## Ni3MnFe2O8 (Imma, #74), (120) slab
r²SCAN results
surface energy σ: 1.32 J/m2

## K5Ag6TbCu2F32 (C2, #5), (10-1) slab
r²SCAN results
surface energy σ: 0.29 J/m2

## MgOs2O6 (R3, #146), (0001) slab
r²SCAN results
remark: may be polar
surface energy σ: 1.37 J/m2

## CoNi6Ga (R-3m, #166), (0001) slab
r²SCAN results
surface energy σ: 1.78 J/m2

## Na5LiB6O12 (P1, #1), (001) slab
r²SCAN results
surface energy σ: 0.65 J/m2

## Lu2Ta3ReRu8OsSn5 (Pmm2, #25), (010) slab
r²SCAN results
surface energy σ: 1.78 J/m2

## Li3Pm2TlSn (R3m, #160), (10-11) slab
r²SCAN results
surface energy σ: 0.91 J/m2

## chalcopyrite BeSiAs2 (I-42d), (116) surface
r²SCAN results
surface energy σ: 1.14 J/m2

## MgHfF6 (Fm-3m, #225), (100) slab
r²SCAN results
surface energy σ: 0.43 J/m2

## chalcopyrite AgGaS2 (I-42d), (101) surface
r²SCAN results
surface energy σ: 0.47 J/m2

## Co2AlSi2 (P3m1, #156), (10-10) slab, treated as non-magnetic
r²SCAN results
surface energy σ: 2.09 J/m2

## ZrNb3Mn4Sb4 (P-43m, #215), (310) slab
PBEsol results
surface energy σ: 1.85 J/m2

## MgB12H9 (Cm, #8), (111) slab
r²SCAN results
remark: may be polar
surface energy σ: 0.56 J/m2

## CrPt (P4/mmm), (001) surface
PBEsol results
surface energy σ: 1.82 J/m2

## Li3YCo2Zr2N6 (Cm, #8), (010) slab
r²SCAN results
surface energy σ: 1.61 J/m2

## VPdAu (Imm2, #44), (101) slab
r²SCAN results
surface energy σ: 1.78 J/m2